Ba2Pd6SiAs (11-20) surface (R-3m, No. 166), 10.0 Å thick film by DFT-r2SCAN -> near-Fermi-level density of states (DOS, window half-width ≈ 0.2 eV) 0.280 states/eV per atom